[PET-OMat-S (machine-learned potential)] TaVIr2O8 in No. 71, biaxially strained by +1% in the (001) plane: lowest optical phonon at the zone centre (negative if imaginary) = 103.6 cm⁻¹